compound & symmetry & system & functional & remark & net moment [μB per atom] \\
\hline
AlZnFe$_2$ & No. 123 & - & DFT (PBEsol) & - & 1.00 \\
L12 Co$_3$Ti & - & - & r2SCAN meta-GGA & doubtful & 0.70 \\
CoIr$_2$Ti$_4$ & No. 166 & - & BEEF-vdW & - & 0.11 \\
PdFeTe2 & P-3m1 & (11-20) surface, 8.0 Å film & DFT (PBEsol) & - & 0.27 \\
HfV2SnS8 & Pm & sheet, 1 layer & rVV10 & - & 0.17 \\
Rh2Ni & P-3m1 & (10-10) surface, 6.8 Å film & HSE06 hybrid DFT & - & 0.91 \\
Ru2Co3 & - & (100) film, about 11 Å thick ({211} on the underlying cubic axes), with Ag for the outermost Ru & DFT (PBEsol) & doubtful & 0.40 \\
AgCo$_3$Ir$_2$ & No. 156 & - & HSE06 hybrid DFT & - & 1.17 \\
EuGa2Al2 & I4/mmm & (100) surface, 4.2 Å film & r2SCAN meta-GGA & - & 1.54 \\
Ni$_5$Pt$_2$Mn$_3$ & No. 47 & - & DFT (PBEsol) & - & 1.26 \\
Ni$_3$Pd$_2$Co$_2$ & No. 44 & - & DFT-LDA & - & 0.88 \\
PtCo$_3$Rh & - & (11-20) slab, roughly 8 angstroms thick & BEEF-vdW & - & 1.24 \\
(001) Rh$_2$Cr surface & No. 141 & 11.3 Å slab & r2SCAN meta-GGA & doubtful & 0.67 \\
Ti3Te4 & - & (110) film, about 7 Å thick, with S for the outermost Te & HSE06 hybrid DFT & - & 0.29 \\
IrMnCrSi & - & (110) slab, ~8 Å thick, outermost Cr replaced by Ti & SOGGA & doubtful & 0.56 \\
CoGdSi$_3$ & No. 42 & - & PBEsol+U & - & 1.40 \\